GFN1-xTB (tight binding) gives ordered Sn0.1Ge0.1Si0.8 (R3m) a volume of 23.0 Å³/atom.